Calculated properties

isolated slab with 6 metal-atom layers built from bulk P21/c Hf0.5Zr0.5O2 in the (-111) orientation, Hf and Zr in alternate planes, bare, 1 Zn on Hf sites and 1 O vacancy per 44 Å² cell, dopants in the outermost cation layer by PBEsol on r²SCAN+rVV10 geometries (remark: not checked against measurements) → Zn solution energy with wurtzite ZnO as source and monoclinic HfO2 as sink 0.365 eV per Zn, change in E_vac(dopant side) − E_vac(far side) due to doping 0.10 eV